{"compound": "ZB GaAs", "system": "Be-O pair (Be_Ga–O_As), charge 0, C3v symmetry", "method": "r²SCAN", "O–Ga separation averaged over 3 neighbours of the defect's oxygen atom (64-site supercell, single-k-point sampling) [Å]": 2.016, "Be–As separation averaged over 3 neighbours of the defect's beryllium atom (64-site supercell, single-k-point sampling) [Å]": 2.211, "total magnetic moment (spin contribution) [μ_B]": 0}